Computed values

Within r2SCAN ΔSCF on r2SCAN+rVV10 geometries, a surface Al atom (bonded to 3 O, and to I of the adsorbate; 0.5 Å above the adsorbate-free surface's top heavy atom) beside reacted TiI4 (split into I3Ti (on Al and O) and I (on Al)) on bare α-Al2O3(0001) (coverage 0.73 per nm²) (remark: its lab check passed, but had no case like this; its calibration, in a metal, may not carry over; other products may be lower) is found to have an Al 2p3/2 core-level binding energy (CLBE, from the surface's pre-adsorption vacuum level, aligned to one measured peak) of 77.76 eV.